DFT results

Calculations on a molybdenum interstitial defect in Si (charge +1, spin 1/2, about C3v symmetry, nucleus: Si with 4 Si at 2.34 to 2.39 Å and 1 Mo at 2.49 Å, 2.49 Å from the atom with the most spin) with DD-PBE0 on HSE06 geometries (remark: sensitive to the k-mesh; rough, as it's sensitive to the k-mesh; the isotropic part lacks core polarization) yield a Si-29 contact hyperfine constant of 25.9 MHz and a ²⁹Si dipolar hyperfine coupling T (A∥ = a_iso + 2T) of -1.19 MHz.
Calculations on phosphorus incorporated on the silicon sublattice complexed with a silicon-site vacancy in α-quartz SiO2 (charge 0, spin 1/2, about C1 symmetry, nucleus: Si with 4 O at 1.60 to 1.61 Å, 4.16 Å from the atom with the most spin) with DD-PBE0 on HSE06 geometries (remark: the isotropic part lacks core polarization) yield a Si-29 contact hyperfine constant of -0.46 MHz and a ²⁹Si dipolar hyperfine coupling T (A∥ = a_iso + 2T) of -0.24 MHz.
With PBEsol on HSE06 geometries, we obtain for Cr on Si's site in β-Si3N4 (space group P63/m) (charge -2, spin 2, about Cs symmetry, nucleus: Si with 4 N at 1.64 to 1.76 Å, 2.93 Å from the atom with the most spin, mean of 2 alike) (remark: the isotropic part lacks core polarization) a Si-29 contact hyperfine constant of -8.46 MHz and a ²⁹Si dipolar hyperfine coupling T (A∥ = a_iso + 2T) of -0.54 MHz.
Calculations on a hydrogen interstitial defect complexed with a nitrogen interstitial defect in 4H-SiC (4H polytype, charge +1, spin 1/2, about Cs symmetry, nucleus: Si with 1 N at 1.75 Å and 3 C at 1.84 to 1.88 Å, 1.75 Å from the atom with the most spin) with DD-PBE0 on HSE06 geometries (remark: the isotropic part lacks core polarization) yield a Si-29 contact hyperfine constant of 15.4 MHz and a ²⁹Si dipolar hyperfine coupling T (A∥ = a_iso + 2T) of 0.26 MHz.
Calculations on a vacancy of Si in Si2N2O (space group Cmc21) (charge +1, spin 1/2, about C1 symmetry, nucleus: Si with 1 O at 1.62 Å and 3 N at 1.72 to 1.73 Å, 4.3 Å from the atom with the most spin) with r2SCAN on HSE06 geometries (remark: the state is in doubt; the isotropic part lacks core polarization) yield a Si-29 contact hyperfine constant of 1.74 MHz and a ²⁹Si dipolar hyperfine coupling T (A∥ = a_iso + 2T) of -0.13 MHz.
With HSE06, we obtain for antisite silicon on the hafnium sublattice in zircon-type HfSiO4 (charge +2, spin 1, about C1 symmetry, nucleus: Si with 5 O at 1.70 to 1.91 Å and 1 Si at 2.52 Å, part of the defect, 2.68 Å from the atom with the most spin) (remark: a lower, rearranged state exists; the isotropic part lacks core polarization) a Si-29 contact hyperfine constant of 0.65 MHz and a ²⁹Si dipolar hyperfine coupling T (A∥ = a_iso + 2T) of -0.26 MHz.